Simulation summary

At the optB88-vdW//r²SCAN+rVV10 level, the reaction [C4H9S]* + Hf(NMe2)4 → NMe2* + [C4H9S]Hf(NMe2)3 (Hf(NMe2)4 = tetrakis(dimethylamido)hafnium) at a full inhibitor layer of butanethiol (bound by BuSH → C4H9S* + H*; 0.7 per nm²) on dried a-SiO₂ substrate with strained Si exposed at the surface and free OH at 1.4 groups/nm² (in-plane cell area 1.45 nm²) (remark: not checked against measurements; one patch of a glass that a learned potential made; the slab has a lower form) shows a reaction energy (from the separated reactants to the adsorbed products) of -1.22 eV.

According to RPBE//rev-vdW-DF2, the reaction Ti(CH₃)₂Cl₂* + H* → Ti(CH₃)Cl₂* + CH₄* on Al-terminated γ-TiAl(110) (remark: this method puts whole depositions too far uphill; may include the slab's own magnetism) has a reaction energy (each species adsorbed separately) of -0.24 eV.

According to RPBE//r²SCAN+rVV10, the reaction BH2* → BH* + H* (decomposition of an adsorbed fragment; the group's H moves to a surface Si atom that is three or more bonds from its site, and its B atom bonds to a surface Si atom that is two bonds from its site) at the two atoms of one dimer (Si-BH2 and Si-H) on otherwise clean Si(001)-2×1, with one P atom in the nearest like top site that isn't bonded to the site (2.36 nm² cell) (remark: not checked against measurements; a bare dimer is flat rather than buckled in some state; the surface rearranged as it relaxed) has a reaction energy of -0.23 eV and a reaction energy (to the product, at the best site found) of -0.61 eV.

At the r²SCAN+rVV10//rev-vdW-DF2 level, BHCl₂* dissociation to BHCl* + Cl* at the (321) surface of molybdenum (remark: not checked against measurements) shows a reaction energy (each species adsorbed separately) of -1.41 eV.

At the rev-vdW-DF2//r²SCAN+rVV10 level, the reaction Hf(NEtMe)4 → C12H31HfN4* + H* (by C-H scission, on the surface's metal atoms; Hf(NEtMe)4 = tetrakis(ethylmethylamido)hafnium) on (2×2)-O/Ru(0001) with 1/4 ML of O at hcp sites (in-plane cell area 1.01 nm²) (remark: not checked against measurements) shows a reaction energy (from the separated reactants to the adsorbed products, with the surface annealed) of -2.37 eV.

According to RPBE//r²SCAN+rVV10, the etch step (*Si)2(*SiF)SiF + H(g) → (*Si)2SiHF + *SiF• (H• breaking the Si-Si dimer bond) on Si(100)-(2×1):F with one F on each dimer atom (1.18 nm² slab cell) (remark: not checked against measurements) has a reaction energy (from the separated reactants to the product) of -1.17 eV.

At the ωB97M-V//r²SCAN+rVV10 level, the reaction Ge2H6(g) → GeH3* + GeH3* (dissociative adsorption; GeH3 goes to the Si atom and GeH3 to the C atom) at the two atoms of one dimer (bare Si and bare C) on Si(001)-(2×1):H surface, apart from the reacting sites (in-plane supercell area 2.36 nm²) (remark: not checked against measurements; other bonds change too; the product isn't quite the equation's) shows a reaction energy (from the separated reactants to the product) of -1.21 eV.

At the HSE06-D3(BJ)//r²SCAN+rVV10 level, the reaction Be (adatom) + In (top layer) → Be (top layer) + In (adatom) (an adatom's exchange into the top layer) on clean InAs(110) (1.57 nm² cell) (remark: not checked against measurements) shows a reaction energy of -1.46 eV.

At the r²SCAN+rVV10//rev-vdW-DF2 level, the reaction SiH2F2* → SiHF2* + H* on Si-terminated PtSi(011) (axes b < a < c) (remark: not checked against measurements) shows a reaction energy (each species adsorbed separately) of -1.52 eV.

At the ωB97M-V//r²SCAN+rVV10 level, the reaction [C5H7O2]* + Mo(cht)(CO)3 → [C5H7O2]Mo(cht)(CO)2* + CO (Mo(cht)(CO)3 = tricarbonyl(cycloheptatriene)molybdenum) at a full inhibitor layer of acetylacetone (enol) (bound by Hacac + OH* → C5H7O2* + H2O; 3.6 per nm²) on amorphous Al2O3 with 7.2 OH per nm² (1.11 nm² cell) (remark: not checked against measurements; one patch of a glass that a learned potential made; the slab has a lower form) shows a reaction energy (from the separated reactants to the adsorbed products) of 0.56 eV.

At the r²SCAN+rVV10 level, the reaction [S]* + Hf(OtBu)4 → OtBu* + [S]Hf(OtBu)3* (Hf(OtBu)4 = tetrakis(tert-butoxo)hafnium) at a full inhibitor layer of butanethiol (bound by BuSH → C4H9* + S* + ½ H2; 2.7 per nm²), less one molecule per cell, on bare (110) face of tungsten (in-plane cell area 1.48 nm²) (remark: not checked against measurements) shows a reaction energy (from the separated reactants to the adsorbed products) of -0.49 eV.

According to rev-vdW-DF2, the reaction Ti(N(CH3)2)2(NH)* → Ti(N(CH3)2)(NH)* + N(CH3)2* on N/Ti-terminated TiN(100) (remark: this method puts whole depositions too far uphill) has a reaction energy (each species adsorbed separately) of 1.29 eV.

According to optB88-vdW//rev-vdW-DF2, the reaction Ni(iPr-amd)* → Ni* + iPr-amd* on Ni-terminated δ-Ni2Si(100) (axes b < a < c) (iPr-amd: N,N'-diisopropylacetamidinate) (remark: this method puts whole depositions too far uphill) has a reaction energy (each species adsorbed separately) of -0.04 eV.

At the optB88-vdW//rev-vdW-DF2 level, CHCHCCHCHC* → CCHCHCCHC* + H* on C49 TiSi₂(021) (Si-terminated, a < c < b setting) (remark: not checked against measurements; the surface itself rearranges) shows a reaction energy (each species adsorbed separately) of 0.47 eV.

According to HSE06-D3(BJ)//r²SCAN+rVV10, the reaction C2H3O2* + H* → AcOH at a full inhibitor layer of acetic acid (bound by AcOH + OH* → C2H3O2* + H2O; 3.4 per nm²) on native oxide of tungsten, modeled as amorphous WO₃ with 4.1 OH per nm² (in-plane cell area 1.46 nm²) (remark: r2SCAN+rVV10 missed its lab check on layers' densities and losses; one patch of a glass that a learned potential made) has a reaction energy (to the adsorbed products) of 0.67 eV, a reaction energy (to the separated products) of 1.33 eV and a desorption energy of the gaseous product of 0.65 eV.

According to rev-vdW-DF2, NO* + * → N* + O* on Si-terminated Mo₅Si₃(110), with * a surface site (remark: not checked against measurements) has a reaction energy (each species adsorbed separately) of -2.70 eV.

According to RPBE//r²SCAN+rVV10, the etch step *IrF3 + *F → IrF4(g) (the Ir is an adatom, and takes F from the terrace) on (111) surface of iridium carrying 1.0 F per nm² on the terrace (1.02 nm² slab cell) (remark: not checked against measurements; the open-shell product is less sure) has a reaction energy (to the separated products) of 1.57 eV, a desorption energy of the gaseous product of 0.95 eV and a desorption energy of the gaseous product (from its lowest adsorbed form found) of 1.14 eV.

At the r²SCAN+rVV10 level, the reaction MoCp2H2 → MoH2(C5H5)* + C5H5* (MoCp2H2 = bis(cyclopentadienyl)dihydridomolybdenum) on bare Pt(111) (1.07 nm² cell) (remark: not checked against measurements; its electronic state is in doubt; the path was followed in a higher electronic state) shows a reaction energy (from the separated reactants to the adsorbed products) of -4.01 eV.

At the ωB97M-V//r²SCAN+rVV10 level, the reaction N-H* + HfCp(NMe2)3 → N-Hf(C5H5)(NMe2)2* + HNMe2 (HfCp(NMe2)3 = (cyclopentadienyl)tris(dimethylamido)hafnium) at a full inhibitor layer of 1,2,4-triazole (bound by triazole + NH2* → C2H2N3* + NH3; 3.4 per nm²), less one molecule per cell, on amorphous Si3N4 with 4.3 NH2 and 4.3 NH per nm² (1.16 nm² cell) (remark: not checked against measurements; its edge-sharing tetrahedra may be unusually reactive; one patch of a glass that a learned potential made; the slab has a lower form) shows a reaction energy (from the separated reactants to the adsorbed products) of -0.15 eV and a reaction energy (from the separated reactants to the separated products) of -0.19 eV.

According to optB88-vdW//rev-vdW-DF2, the reaction CH3N(CH2)CH3* → CH3N(CH)CH3* + H* on Al/Rh-terminated RhAl(110) (remark: not checked against measurements) has a reaction energy (each species adsorbed separately) of 0.24 eV.

According to r²SCAN+rVV10//rev-vdW-DF2, the reaction Al(Me-amd)Cl2* → AlCl2* + Me-amd* on Al-terminated RuAl(100) (Me-amd: N,N'-dimethylacetamidinate) (remark: this method puts whole depositions too far uphill) has a reaction energy (each species adsorbed separately) of 0.54 eV.

At the rev-vdW-DF2//r²SCAN+rVV10 level, the reaction SiH3* → SiH* + H2(g) (elimination from an adsorbed fragment; the group's H leaves with one of its own H atoms) at two bonded surface atoms (Ge-SiH3 and Ge-H) on otherwise H-passivated Si(110) surface (in-plane supercell area 1.25 nm²) (remark: not checked against measurements) shows a reaction energy (to the separated products) of 1.81 eV, a reaction energy (to the adsorbed products, before desorption) of 1.75 eV and a desorption energy of the gaseous product of 0.06 eV.

According to rev-vdW-DF2, the surface reaction BOC(CH₃)(CHC(CH₃)(O))(ads) → acac(ads) + B(ads) on Co(0001) (acac: acetylacetonate) (remark: not checked against measurements) has a reaction energy (each species adsorbed separately) of 0.76 eV.

At the RPBE//rev-vdW-DF2 level, cyclo[CH(O)CH₂CHCHCHCH]* + O* → cyclo[CH(O)CHCHCHCHCH]* + OH* on Rh(111) (remark: not checked against measurements) shows a reaction energy (each species adsorbed separately) of -0.10 eV.